First-principles data

1. KSr2BiO5 (Immm, orthorhombic): DFT (r2SCAN) density 5.46 g/cm³, energy above competing phases 7 meV/atom, cohesive energy 4.41 eV/atom
2. Zn2Sn2AsP3 (C2, monoclinic): DFT (r2SCAN) density 4.79 g/cm³, energy above competing phases 3 meV/atom, cohesive energy 3.08 eV/atom
3. BiSb2Te3 (P-3m1, trigonal): hybrid DFT (HSE06) density 6.81 g/cm³, energy above competing phases 10 meV/atom
4. MgPdF6 (R-3, rhombohedral): DFT (r2SCAN) density 4.24 g/cm³, energy above competing phases -69 meV/atom, cohesive energy 3.74 eV/atom; vs experiment: density 4.21 g/cm³ (LiSbF6 type, X-ray)